Boltzmann equation in r2SCAN+rVV10 predicts that YBi2O4Cl (#123) (temperature: 300) has an average κL at 300 K (BTE, r2SCAN) of 9.03 W m⁻¹ K⁻¹, a worst-direction phonon thermal conductivity kph at 300 K (Boltzmann transport, r2SCAN) of 1.90 W m⁻¹ K⁻¹, a lattice thermal conductivity anisotropy ratio κ_max/κ_min at 300 K (BTE, r2SCAN) of 6.63, a ⟨Γ/ω⟩ (phonon BTE, r2SCAN, 300 K) of 2.3 % and a relative coherence contribution to the lattice thermal conductivity at 300 K (BTE, r2SCAN) of 3 %.
Boltzmann equation in r2SCAN+rVV10 predicts that CsPSO6 (#11) (temperature: 300) has an average κL at 300 K (BTE, r2SCAN) of 2.41 W m⁻¹ K⁻¹.